DFT results

formula & system & method & remark & result \\
\hline
gas-phase dissociation SiMe3(iPr) → SiMe3 + iPr & - & PBE0-D3(BJ)//ωB97X-D3(BJ) & not checked against measurements & D_0 3.40 eV \\
Si adatom on the Si/Ta-terminated (11$\bar{2}$0) surface of C40 TaSi$_{2}$ & ideal cut, lowest-energy termination & r2SCAN + transition-state theory with r2SCAN vibrations & this method missed its lab check on pure metals' adatoms; this ideal face wouldn't be stable in equilibrium & log10 of the defect diffusivity along [001] in cm²/s at 300 °C -14.1 \\